Simulation summary

a free pair of neutral yttrium and niobium atoms (lowest electronic state found, relative to the separate atoms) was studied in scalar-relativistic r2SCAN (remark: not checked against measurements), where its E_int at R = 0.8 Å equals 492.3 eV, its E_int at R = 0.9 Å equals 310.6 eV, its E_int at R = 1 Å equals 197.0 eV, its E_int at R = 1.1 Å equals 124.7 eV, its E_int at R = 1.2 Å equals 79.45 eV and its E_int at R = 1.3 Å equals 50.32 eV.
Within HSE06-D3(BJ)//r2SCAN+rVV10, the reaction O-[C5H13O2Si]* + MoCl5 → O-MoCl4* + [C5H13O2Si]Cl at a full inhibitor layer of trimethoxy(propyl)silane (bound by Si(nPr)(OMe)3 + H* → SiC5H13O2* + CH4O; 2.0 per nm²) on a-TiO2 with a surface OH coverage of 4.1 per nm² (1.46 nm² cell) (remark: not checked against measurements; one patch of a glass that a learned potential made) is found to have a reaction energy before product desorption, relative to the separated reactants of -1.46 eV and a ΔE_rxn (separated reactants → separated products) of -0.65 eV.
An O atom (neighbours In at 2.06 Å (which has 5 O), In at 2.08 Å (6 O), In at 2.14 Å (6 O)) in amorphous In-Ga oxide (In:Ga = 1:1) (defect-free, quenched sample 4, 1 eV broadening, energy scale calibrated to ZnO's measured peak) was studied in r2SCAN with a full core hole (remark: not checked against measurements; a learned potential made the glass), where its O K-edge σ_abs at peak 1 of 4 equals 1.14 Mb, its cross section at the 2nd of 4 maxima in the O K-edge NEXAFS equals 0.81 Mb, its O K-edge XANES peak cross-section (peak 3 of 4) equals 0.78 Mb and its σ_peak (O K-edge, peak 4 of 4) equals 0.42 Mb.
A Zn atom (neighbours O at 1.86, 1.92, 2.08 and 2.09 Å; nearest metal Zn at 2.89 Å; 2.42 Å from the defect) at interstitial H (charge +1; as a hydroxyl; nearest metals Zn at 2.4 Å, Zn at 2.4 Å, Zn at 2.4 Å, Ga at 2.4 Å and In at 2.7 Å) in a-InGaZnO4 at a low density of 5.53 g/cm³ was studied in LAK ΔSCF on r2SCAN geometries (remark: not checked against measurements; a learned potential made the glass; without the cell's charged background, about 0.2 eV higher per unit of positive charge), where its Zn 2p chemical shift in binding energy, referenced to the average of all Zn sites in the defect-free film equals 0.27 eV.
Within LDA, m-Hf0.5Zr0.5O2 (P21/c) (clamped to the polar phase's (111) plane at +2% biaxial strain, in its own lowest orientation, one quasi-random Hf16Zr16O64 cell) (remark: not checked against measurements) is found to have an energy difference from the polar Pca2_1 film, E − E_film(Pca2_1) of -17.0 meV per formula unit.
Within optB88-vdW//rev-vdW-DF2, the reaction Rh(CH2CHCCH2)(Cp)* → Rh(Cp)* + CH2CHCCH2* on Rh(111) (remark: the same calculation in rev-vdW-DF2 missed its lab check) is found to have a reaction barrier measured from the adsorbed reactant of 0.10 eV.
Within scalar-relativistic r2SCAN, an isolated pair of neutral Al and Pb atoms (lowest electronic state found, positive if the Pb end is positive) is found to have a dipole moment function μ(R) at R = 2 Å of -0.66 D, a dipole moment function μ(R) at R = 2.2 Å of 0.05 D and a dipole moment function μ(R) at R = 2.4 Å of -0.10 D.
Within r2SCAN+rVV10, SiH4 adsorbed on bare hexagonal La2O3(0001) (coverage 0.83 per nm², intact) is found to have a shortest H-La bond length between adsorbate and surface of 2.56 Å, a shortest Si-O bond length between adsorbate and surface of 1.81 Å and a largest Si-H bond length change upon adsorption of 0.060 Å.
An Ir-on-Hf substitution in m-HfO2 (charge -1, atom: O with 1 Ir at 2.02 Å and 2 Hf at 2.03 to 2.07 Å, 2.0 Å from the defect) was studied in HSE06 ΔSCF on r2SCAN geometries (remark: such values missed their lab check), where its O 1s core-level shift relative to the same site in the perfect crystal equals 0.10 eV and its O 1s BE shift referenced to the mean over O sites in the pristine host equals -0.16 eV.
polar orthorhombic (Pca21) Hf0.5Zr0.5O2 with Ba on 3.12% of the cation sites and compensating vacancies on 1.56% of the O sites ((001) film at -1% biaxial strain, one quasi-random Zr16Hf15BaO63 cell) was studied in r2SCAN+rVV10, where its effective CN of O equals 3.3 and its average bond length of O equals 2.129 Å.
Within ωB97X-D3(BJ), gaseous Ru(PMe3) (name: (trimethylphosphine)ruthenium) is found to have a Hirshfeld charge q(Ru) of -0.09 e, a Hirshfeld charge on the trimethylphosphine ligand of 0.09 e, a Hirshfeld spin on Ru of 2.01 and a Hirshfeld α − β electron population of the P(CH₃)₃ ligand of -0.01.
the reaction SiBrCl* → SiBr* + Cl* on Si/Ti-terminated C54-TiSi2(131) (axes a < b < c) was studied in harmonic transition-state theory on r2SCAN+rVV10//rev-vdW-DF2 (remark: the same calculation in rev-vdW-DF2 missed its lab check on barriers; a lower minimum than the products' lies just after the saddle), where its base-10 logarithm of the per-site reverse rate constant in s⁻¹ at 300 °C and unit coverages equals 13.1.